DFT results

Formula; Case; Theory; Remark; M_frag (atomic spheres) at 192.31 fs [μ_B]; M_frag (atomic spheres) at 291.3 fs [μ_B]; M_frag (atomic spheres) at 354.3 fs [μ_B]; M_frag (atomic spheres) at 405.3 fs [μ_B]; M_frag (atomic spheres) at 483.82 fs [μ_B]; M_frag (atomic spheres) at 549.82 fs [μ_B]
reconstructed clean monoclinic HfO2(001) in which each replaced O then gave way to 2 Cl, at 2.8 per nm²; recoil ejection of Hf from the surface, kick along the outward normal to the Hf atom, which has 4 Hf-O and 2 Hf-Cl bonds to the surface and lies 3.39 Å below the highest atom, 1.06 nm² cell at 0 K, one trajectory after a recoil of 15.22 eV, the departing fragment being the kicked atoms with any ligands that hung on them, less any that have broken away; r²SCAN molecular dynamics; may be off, as the trajectory didn't conserve energy well; 0.00; 0.00; 0.00; 0.00; 0.00; 0.00